First-principles data

formula & symmetry & method & result \\
\hline
Sr₂HgSbP & Cmc2₁ & r2SCAN+rVV10 & me*[010] 0.083 m0; electron mass parallel to the c-axis 0.17 m0; electron effective mass along a 0.19 m0 \\
LaHfTaIr₂ & I-4m2 & r²SCAN & resistivity–mean free path product along the worst axis 25.6 ×10⁻¹⁶ Ω m² \\
Rh3CuIn4 & I4/mmm & r²SCAN & absorption cross section per particle volume (C_abs/V) for a small sphere immersed in water, 400 to 700 nm 20 μm²/μm³; absorption cross section per particle volume (C_abs/V) for a small sphere immersed in water, 700 to 1350 nm 7.3 μm²/μm³ \\
Engel's salt (KMgH₉C₂O₁₀) & - & r²SCAN & electron effective mass for density of states calculations 0.59 m0; conduction band effective density of states Nc at 300 K 1.1e+19 cm^-3; splitting between the lowest and second-lowest conduction bands 0.95 eV; mh* 23 m0; effective hole mass for density of states calculations 21 m0; effective valence band density of states (300 K) 2.4e+21 cm^-3 \\
GaGeV8S16 & P-4m2 & r2SCAN shifted to the HSE06 gap & static index of refraction (electronic only) 3.36; high-frequency relative permittivity 11.3; RI at 589 nm 3.33; double refraction at long wavelengths 0.098; Δn at 589 nm 0.520; optical absorption edge at 1 μm⁻¹ (direct transitions only) 1.25 eV \\
KCu₃Te₂ & C2/m & r²SCAN & per-atom electron population of the occupied K(3p) states 6.0; occupied K 3p band center relative to the valence band maximum -15.29 eV; per-atom electron population of the occupied Cu(3d) states 9.8; occupied Cu 3d band center relative to the valence band maximum -2.82 eV; per-atom electron population of the occupied Te(5s) states 1.8; occupied Te 5s band center relative to the valence band maximum -12.04 eV \\
AgPt2Se4 & P2/m & r²SCAN & conduction-band effective mass 0.22 m0 \\
ZrRhIrZn & F-43m & r²SCAN & reflectance dip wavelength 440 nm; reflectance at the dip minimum 36 % \\